Calculated properties

atomic O adsorbed on Ir(111) precovered with 3.9 CO per nm², 1.03 nm² cell by RPBE//rev-vdW-DF2 (remark: the same calculation in rev-vdW-DF2 missed its lab check on clean surfaces) => formation energy (against H2O(g) and H2(g)) 0.92 eV, change in adsorption energy from the clean surface (positive if weaker) 0.07 eV
a-In–Ga–Zn–O with cation ratio In:Ga:Zn = 2:1:2, O atom (bonded to 1 In, 1 Ga and 2 Zn at 1.95 to 2.18 Å), defect-free, melt-quenched sample 7 by r2SCAN with semicore states (remark: such values missed their lab check; a learned potential made the glass) => quadrupole coupling C_Q of ¹⁷O 2.39 MHz
Pca2₁ ZrO2 with 3.12% V on cation sites and 1.56% N on anion sites, stress-free, one Zr31VO63N SQS, monodomain, 1 = long axis, 3 = polarization direction with fluorite as the nonpolar reference by HSE06 (remark: not checked against measurements) => piezoelectric constant d31 -6.1 pm/V, piezoelectric constant d32 -2.6 pm/V, piezoelectric constant d15 -5.8 pm/V, piezoelectric constant d24 7.5 pm/V
adsorbate-free rutile-type SnO2(110), ordered monolayer of the phosphonic acid C11H23O3P (R-PO(OH)2 → RPO3H* + H*, R = undec-10-enyl, H* on a surface anion), areal density 2.33 nm⁻², 1-molecule supercell by BEEF-vdW on rev-vdW-DF2 geometries (remark: this kind of calculation missed its lab check; sensitive to the slab's thickness; such changes were mostly too negative; protons moved, so the layer isn't quite the equation's product) => change in work function on coating (the step in the vacuum level, with no band bending) -1.05 eV
the reactant complex of the gas-phase protolysis Cu(hfac)(cod) + HCl → Cu(cod)Cl + Hhfac, singlet; Hhfac: hexafluoroacetylacetone (enol), cod: 1,5-cyclooctadiene, hfac: hexafluoroacetylacetonate by PBE0-D3(BJ)//ωB97X-D3(BJ) (remark: not checked against measurements) => enthalpy at 298 K relative to the separated reactants -30.6 kJ/mol
cubic ordered AlSb0.125As0.875 (F-43m), Au_Al, ordered alloy, 16e site, 3 As + 1 Sb neighbours at a mean 2.49 Å by DD-RSH-CAM (remark: this charge state isn't settled) => distance from the Au atom to its nearest neighbour, As (charge -2) 2.49 Å, displacement of the Au atom from the lattice site (charge -2) 0.41 Å
cubic IrAl (Pm-3m), vacancy-assisted K migration, on the Al sublattice, in a pair with one Al vacancy by PBEsol on r2SCAN geometries (remark: the same calculation in r2SCAN missed its lab check; may not be converged with the cell's size; an upper bound) => activation energy of diffusion at a fixed vacancy concentration 2.52 eV
a-In–Ga–Zn–O with cation ratio In:Ga:Zn = 10:1:1, In atom (bonded to 5 O at 2.06 to 2.29 Å), defect-free, melt-quenched sample 5 by LAK on r2SCAN geometries (remark: such values missed their lab check, which had only other elements; a learned potential made the glass) => quadrupole coupling C_Q of ¹¹⁵In 238 MHz
palladium adatom on rhodium (110) by RPBE (remark: the same calculation in r2SCAN+rVV10 missed its lab check on metal adatoms) => adsorption energy from the free atom (negative if bound) -3.268 eV
a-In–Ga–Zn–O with cation ratio In:Ga:Zn = 3:1:1, Zn atom (bonded to 4 O; 2.51 Å from the defect) at interstitial H (charge -1; as a hydroxyl; nearest metals Zn at 2.5 Å, In at 2.6 Å, In at 2.6 Å, Ga at 2.6 Å and In at 2.9 Å) by r2SCAN (remark: such values missed their lab check; a learned potential made the glass; metals trap two of the electrons, and in HSE06 such forms are almost never as stable as charge +1; includes a lasting rearrangement of the glass) => quadrupole coupling C_Q of ⁶⁷Zn -23.8 MHz, field-gradient asymmetry η 0.64
reaction HiPr-amd* → iPr-amd* + H* on Al-terminated NiAl(100), HiPr-amd: N,N'-diisopropylacetamidine, iPr-amd: N,N'-diisopropylacetamidinate by r2SCAN+rVV10//rev-vdW-DF2 (remark: not checked against measurements) => reaction energy (each species adsorbed separately) -0.45 eV
SiO2(101) (α-cristobalite, 4.9 single silanols/nm²), loss peak (mostly the O-H stretch of weakly hydrogen-bonded OH bonded to Si; the lower in wavenumber of 2 such) in the infrared difference spectrum (after less before, reacting groups only, field normal to the surface, 20 cm-1 line width) of the step O-HfBr3* + H → O-HfBr2* + HBr (earlier: HfBr4 binds at O-H and loses Br as HBr), cell area 1.6 nm² by r2SCAN+rVV10 (remark: such values missed their lab check in r2SCAN+rVV10; the product may have lower forms) => harmonic wavenumber 3627 cm-1
the gas-phase ligand exchange CoCp2 + Al(CH3)3 → Co(CH3)Cp + Al(CH3)2Cp by transition-state theory with Eckart tunneling on PBE0-D3(BJ)//ωB97X-D3(BJ) (remark: not checked against measurements; in ωB97M-V at 300 °C it's limited by the products' separation, so only an upper bound; needs a change of spin, so may be far slower; another path, which needs no crossing of spins, may set the rate) => log10 of the rate constant in cm³ molecule⁻¹ s⁻¹ (100 °C, quartet path, high-pressure limit) -20.4, log10 of the rate constant in cm³ molecule⁻¹ s⁻¹ (200 °C, quartet path, high-pressure limit) -17.7, log10 of the rate constant in cm³ molecule⁻¹ s⁻¹ (300 °C, quartet path, high-pressure limit) -16.3, log10 of the rate constant in cm³ molecule⁻¹ s⁻¹ (400 °C, quartet path, high-pressure limit) -15.8
non-crystalline In-Zn oxide of metal composition In:Zn = 1:3, O atom (neighbours Zn at 1.97 Å (which has 4 O), Zn at 1.98 Å (3 O), Zn at 2.07 Å (4 O), In at 2.31 Å (5 O); 2.62 Å from the defect) at an O vacancy holding one H (charge +1; as H on metal; the missing O was bonded to 2 In and 2 Zn; nearest metals Zn at 1.9 Å, Zn at 2.2 Å, In at 2.4 Å, In at 2.4 Å and Zn at 3.1 Å) by LAK on r2SCAN geometries (remark: such values missed their lab check; a learned potential made the glass) => quadrupole coupling C_Q of ¹⁷O 1.72 MHz, field-gradient asymmetry η 0.68
H transfer to the surface (Si3H8* → SiH3SiHSiH3* + H*) on the Si-terminated (112) slab of tetragonal WSi2 with a preadsorbed F layer of 14.5 atoms nm⁻², surface cell area 1.24 nm² by optB88-vdW//rev-vdW-DF2 (remark: the same calculation in rev-vdW-DF2 missed its lab check on clean surfaces' barriers; the layer has a lower arrangement that the search missed; the surface itself rearranges; counts from the reactant's rearranged layer; the top may be too high, as its layer is in a higher form than the reactant's; may include a further rebuilding of the surface) => energy of the transition state relative to the gas-phase reactant 0.30 eV, energy of the transition state less that on the clean surface, both relative to the gas 0.54 eV
baddeleyite-type HfO2, (Mg_Hf–Ti_Hf) defect complex, most stable geometry for each charge state by DD-r2SCAN (remark: the pair may not be bound; the supercell may bias an open shell's anisotropy; not checked against measurements) => lowest principal value of the elastic dipole (positive if it expands the crystal) (charge -3, Fermi level at the valence band top) -5.7 eV, middle principal value of the elastic dipole (positive if it expands the crystal) (charge -3, Fermi level at the valence band top) 0.8 eV, highest principal value of the elastic dipole (positive if it expands the crystal) (charge -3, Fermi level at the valence band top) 11.2 eV
gaseous Ru(C4H6)(CO)2, name: (butadiene)dicarbonylruthenium by binary-encounter-Bethe (BEB) theory on G0W0 levels//ωB97X-D3(BJ) (remark: not checked against measurements) => peak total electron-impact ionization cross section 23.1 Å², electron energy at the peak of the ionization cross section 78 eV
interfacial In in the Mo(110)/Ti-TiN(111) coincidence interface (Ti-terminated TiN), 1 solute per 0.98 nm², 14:13 surface unit cell match, twist angle 0.8°, TiN strain 0.2% and -2.7% by RPBE (remark: not checked against measurements; an idealized interface, with no sites tried inside the TiN) => segregation energy from a substitutional site in bulk Mo (negative if bound) (most stable site) -0.58 eV
a-InGaZnO4 cooled at a rate of 270 × 10¹² K/s, O atom (neighbours Ga at 1.86 Å (which has 5 O), Ga at 1.86 Å (3 O), Ga at 2.16 Å (5 O); 3.13 Å from the defect) at an O vacancy (charge 0; the missing O was bonded to 1 In and 2 Ga; nearest metals Ga at 1.4 Å, Ga at 1.5 Å, In at 2.3 Å, In at 3.3 Å and In at 3.7 Å), 1 eV smearing, energy calibration from the experimental ZnO peak position by LAK with a full core hole on r2SCAN geometries (remark: not checked against measurements; a learned potential made the glass; includes a lasting rearrangement of the glass) => peak cross-section of the O K-edge absorption (1st of 2 peaks) 1.01 Mb, peak cross-section of the O K-edge absorption (2nd of 2 peaks) 0.89 Mb
β-Si3N4(0001) with surface densities of 6.0 nm⁻² for NH2 and 6.0 nm⁻² for NH, band of the Si-N stretch of NH2 bonded to Hf and Si (mixed with the motion of the slab's own bonds; 5 modes per cell) at the reacting site before the step N-HfCl3* + N2H4 → N-HfCl2(NHNH2)* + HCl (earlier: HfCl4 binds at N-H and loses Cl as HCl), cell area 1.5 nm² by rev-vdW-DF2 (remark: not checked against measurements) => infrared intensity (per cell, field normal to the surface) 130 km/mol
bare a-Al2O3, C atom (in C4H12NSi; bonded to 3 H and N; one of 2 alike) of reacted SiMe3(NMe2) (split into C4H12NSi (on Al and O) and CH3 (on Al)), surface coverage 0.90 nm⁻² by r2SCAN+rVV10 (remark: one small patch, and a learned potential made the glass; other products may be lower) => shortest bond length C-H 1.09 Å, longest bond length C-H 1.10 Å, bond length C-N 1.47 Å, height above the adsorbate-free surface's top heavy atom 1.5 Å
rock salt AlN with Be on 12.5% of the cation sites and Zr on 12.5% of the cation sites, stress-free, one quasi-random Al36Be6Zr6N48 cell by r2SCAN+rVV10 => effective coordination number of Al 5.8, mean bond length of Al 2.032 Å, effective coordination number of Zr 5.7, mean bond length of Zr 2.148 Å, effective coordination number of Be 3.0, mean bond length of Be 1.734 Å
the gas-phase protolysis Ni(CH2CHCH2)Cp + (CH3)3CNH2 → Ni((CH3)3CNH)Cp + CH3CHCH2 by ωB97X-D3(BJ) => activation entropy at 298 K and 1 bar (from separated reactants, singlet path) -190.3 J/(mol K), zero-point contribution to the activation enthalpy (from separated reactants, singlet path) -7.4 kJ/mol
BN (F-43m), N on B's site, net spin 1 μB at charge -1 and 0 μB at charge -2, in a metastable form at charge -2 by HSE06 (remark: such values missed their lab check) => emission width at 0 K (hole capture at charge -2) 0.59 eV
Zn2SnO4 (P4122) with Al on 6.25% of the Zn sites (1.5×10²¹ cm⁻³), periodic array of neutral dopants, site beside 6 O, at the undoped r2SCAN lattice, site symmetry 2, no spin-orbit coupling by LAK on r2SCAN geometries (remark: not checked against measurements) => Fermi level above the conduction band edge 1.342 eV
the aqueous cleavage of the Ti-O bond of Ti(OH)3-OTi(OH)3 (a cluster model of TiO2) by acid hydrolysis with H3O⁺, 3 further explicit waters, etchant at 1 mol/L, hydrolysis by r2SCAN-D4/SMD//B3LYP-D4 (remark: this method missed its lab check; includes the metal's uptake of water; the metal may hold too few waters; forms with a further bridge, which can be much lower, were left out) => Gibbs energy of the reactant complex relative to the separated reactants (25 °C) -14.6 kJ/mol, Gibbs energy of the transition state relative to the separated reactants (Ti-O breaks, 25 °C) 34.9 kJ/mol, Gibbs energy of the product complex relative to the separated reactants (25 °C) 8.6 kJ/mol
oxygen vacancy near the HfO2/GaN(0001) interface, 0.8 Å deep in a-HfO2 on Ga-face GaN (0001), interface 1, 1 Ga + 2 Hf neighbours by HISS (remark: one site in one model; one charge is only metastable; the glass itself may hold the carrier; the same calculation in HSE06 missed its lab check) => transition level above valence band of GaN (-1/-2) 4.80 eV
wurtzite GaN (P63mc), (Sc_Ga–N_i) defect complex, charge 0, spin 1/2, about C1 symmetry, nucleus: Ga with 4 N at 1.91 to 1.96 Å, 4.39 Å from the atom with the most spin by DD-PBE0 on HSE06 geometries (remark: the isotropic part lacks core polarization) => isotropic ⁶⁹Ga hyperfine coupling a 12.1 MHz, axial ⁶⁹Ga hyperfine coupling b (A∥ = a + 2b) 1.51 MHz
non-crystalline In-Ga oxide of metal composition In:Ga = 3:1, O atom (bonded to 2 In and 1 Ga; 2.23 Å from the defect) at an O vacancy (charge +2; the missing O was bonded to 3 In and 1 Ga; nearest metals Ga at 2.0 Å, In at 2.3 Å, In at 2.7 Å, In at 2.8 Å and In at 3.1 Å) by HSE06 on r2SCAN geometries (remark: such values missed their lab check; a learned potential made the glass) => quadrupole coupling C_Q of ¹⁷O -4.31 MHz
zinc-blende SiC, (C_Si–N_C) defect complex, 3C polytype, charge 0, spin 1/2, about C3v symmetry, nucleus: Si with 4 C at 1.87 to 1.91 Å, 2.66 Å from the atom with the most spin, mean of 3 alike by HSE06 (remark: the isotropic part lacks core polarization) => isotropic ²⁹Si hyperfine coupling a -46.5 MHz, axial ²⁹Si hyperfine coupling b (A∥ = a + 2b) -2.99 MHz
OH/H-terminated Si(100)-(2×1) (one of each per dimer, all OH on the same side of the dimer row), S atom (in F2S, which has no bond to the surface; bonded to 2 F; accepting an H bond from O) of reacted SF4 (split into F2S (with no bond to the surface) and 2 × F (on Si)), surface coverage 0.85 nm⁻² by HSE06 ΔSCF on r2SCAN+rVV10 geometries (remark: its lab check passed, but had no case like this; the surface is metastable, as it has a lower form; other products may be lower; less sure, as electrons probably drifted into a level that the hole pulls down; a charge-transfer final state, so the main line may lie higher) => core-level S 2p3/2 binding energy (from the vacuum level of the adsorbate-free surface, calibrated to one measured line) 170.92 eV
amorphous In-Ga oxide (In:Ga = 1:5), O atom (bonded to 3 In and 1 Ga; 3.36 Å from the defect) at an O vacancy (charge 0; the missing O was bonded to 1 In and 2 Ga; nearest metals In at 1.8 Å, Ga at 1.8 Å, Ga at 3.0 Å, Ga at 3.1 Å and Ga at 3.5 Å) by r2SCAN (remark: not checked against measurements; a learned potential made the glass; with the core hole its sign may differ) => initial-state O 1s binding-energy shift (relative to its element's mean in the defect-free film) 0.46 eV, initial-state O 1s binding-energy shift (relative to the same atom without the defect) -0.48 eV